First-principles data

Rb3NbSeTe3 (#160), +2.4% biaxial strain in the (0001) plane, other dimensions held
functional: GLLB-SC
computed band-gap energy: 2.34 eV

Ag2HgGeSSe3 (#8)
functional: DFT (PBEsol)
ΔEf: -0.19 eV/atom

FrNa2AsS4 (#121)
functional: SCAN
electron effective mass: 0.88 m_0

Fe8Ga2AlZn (P-1)
functional: r2SCAN+rVV10
average DOS within approximately ±0.4 eV of the Fermi level: 0.321 states/eV per atom
DOS spin polarization near EF: -4.49 %
highest spin magnetic moment among all atomic sites: 2.594 μ_B
ΔH_mix relative to Fe4GaAl (C2/m) and Fe4GaZn (C2/m): -7.202 meV atom⁻¹

Mo2Si (#129), on the lattice of Ti2Si
functional: HSE06 hybrid DFT
average DOS within approximately ±0.2 eV of the Fermi level: 0.521 states/eV per atom

LaYBi2 (R-3m)
functional: MACE-MPA-0 (machine-learned potential)
G_Hill: 29.02 GPa
polycrystalline Young's modulus (Hill): 72.71 GPa
elastic stiffness constant C11: 85.29 GPa
elastic stiffness constant C12: 26.32 GPa
elastic stiffness constant C13: 35.53 GPa
elastic stiffness constant C33: 76.05 GPa

CdBeSe2 (#122), on the lattice of MgBeSe2
functional: HSE06 hybrid DFT
computed smallest direct gap: 2.990 eV

CsKSe (#216), on the lattice of CsKS
functional: PBEsol+D3
computed band-gap energy: 1.96 eV

ScZn2SbO6 (#146), +2.4% uniaxial strain along [0001]
functional: HSE06 hybrid DFT
computed band-gap energy: 4.41 eV

NbRu5 (#65)
functional: DFT (PBEsol)
volume per atom: 14.0 Å^3/atom

Cu2Si (#166)
functional: MACE-MPA-0 (machine-learned potential)
remark: without LO-TO splitting
maximum zone-center phonon frequency (no LO-TO splitting): 308 cm^-1

RbCl2F (P4/mmm), +1% uniaxial strain along [100]
functional: r2SCAN meta-GGA
strain energy: 0.208 meV atom⁻¹
uniaxial stress σ (positive in tension): 0.247 GPa